{"compound": "ScFe4Al", "space_group": "F-43m", "method": "r²SCAN", "mean Bader basin volume (Sc) [Å³]": 10.4, "mean Bader basin volume (Fe) [Å³]": 14.7, "mean Bader basin volume (Al) [Å³]": 13.1}
{"compound": "Ba5YTe6", "space_group": "C2/m", "method": "r²SCAN+rVV10", "mean Bader basin volume (Ba) [Å³]": 29.6, "mean Bader basin volume (Y) [Å³]": 18.1, "mean Bader basin volume (Te) [Å³]": 52.3}
{"compound": "HfSi2O6", "space_group": "C2/c, #15", "method": "r²SCAN", "mean Bader basin volume (Hf) [Å³]": 10.2, "mean Bader basin volume (Si) [Å³]": 2.7, "mean Bader basin volume (O) [Å³]": 16.1}
{"compound": "LaMn2Al10", "space_group": "Cmcm, #63", "method": "r²SCAN", "mean Bader basin volume (La) [Å³]": 21.6, "mean Bader basin volume (Mn) [Å³]": 19.8, "mean Bader basin volume (Al) [Å³]": 15.6}
{"compound": "Sr4SbP2", "space_group": "I-42d, #122", "method": "r²SCAN+rVV10", "mean Bader basin volume (Sr) [Å³]": 20.4, "mean Bader basin volume (Sb) [Å³]": 49.1, "mean Bader basin volume (P) [Å³]": 40.9}
{"compound": "Na2NiInF7", "space_group": "Pnma", "method": "r²SCAN+U", "mean Bader basin volume (Na) [Å³]": 8.4, "mean Bader basin volume (Ni) [Å³]": 8.9, "mean Bader basin volume (In) [Å³]": 11.0, "mean Bader basin volume (F) [Å³]": 14.7}
{"compound": "Ti4AuSi4", "space_group": "C2/m", "method": "r²SCAN", "mean Bader basin volume (Ti) [Å³]": 10.8, "mean Bader basin volume (Au) [Å³]": 21.9, "mean Bader basin volume (Si) [Å³]": 17.9}
{"compound": "K2LiEuCl6", "space_group": "Fm-3m, #225", "method": "r²SCAN+rVV10", "mean Bader basin volume (K) [Å³]": 24.3, "mean Bader basin volume (Li) [Å³]": 3.4, "mean Bader basin volume (Eu) [Å³]": 16.2, "mean Bader basin volume (Cl) [Å³]": 33.8}
{"compound": "Ni4IrSn", "space_group": "C2/m, #12", "method": "r²SCAN", "mean Bader basin volume (Ni) [Å³]": 11.0, "mean Bader basin volume (Ir) [Å³]": 17.1, "mean Bader basin volume (Sn) [Å³]": 14.2}
{"compound": "ScCuAl2", "space_group": "Cmcm, #63", "method": "r²SCAN", "mean Bader basin volume (Sc) [Å³]": 11.8, "mean Bader basin volume (Cu) [Å³]": 25.1, "mean Bader basin volume (Al) [Å³]": 14.0}
{"compound": "Pt2ZnIn2", "space_group": "P-3m1, #164", "method": "r²SCAN", "mean Bader basin volume (Pt) [Å³]": 22.2, "mean Bader basin volume (Zn) [Å³]": 12.6, "mean Bader basin volume (In) [Å³]": 17.9}
{"compound": "Sn13O10F6", "space_group": "C2/c, #15", "method": "r²SCAN", "mean Bader basin volume (Sn) [Å³]": 27.6, "mean Bader basin volume (O) [Å³]": 13.3, "mean Bader basin volume (F) [Å³]": 17.2}
{"compound": "Ba2Ag4InGe3", "space_group": "P-4m2, #115", "method": "r²SCAN", "mean Bader basin volume (Ba) [Å³]": 26.5, "mean Bader basin volume (Ag) [Å³]": 22.8, "mean Bader basin volume (In) [Å³]": 23.9, "mean Bader basin volume (Ge) [Å³]": 23.7}
{"compound": "La2YNi2B2N3", "space_group": "I4/mmm, #139", "method": "r²SCAN", "mean Bader basin volume (La) [Å³]": 18.2, "mean Bader basin volume (Y) [Å³]": 14.2, "mean Bader basin volume (Ni) [Å³]": 12.1, "mean Bader basin volume (B) [Å³]": 6.8, "mean Bader basin volume (N) [Å³]": 15.2}
{"compound": "Ba2SrAlGe2", "space_group": "Ibam", "method": "r²SCAN", "mean Bader basin volume (Ba) [Å³]": 35.2, "mean Bader basin volume (Sr) [Å³]": 24.1, "mean Bader basin volume (Al) [Å³]": 13.0, "mean Bader basin volume (Ge) [Å³]": 46.0}
{"compound": "Ba4IrGa3", "space_group": "Pmm2, #25", "method": "r²SCAN", "mean Bader basin volume (Ba) [Å³]": 32.6, "mean Bader basin volume (Ir) [Å³]": 37.7, "mean Bader basin volume (Ga) [Å³]": 33.1}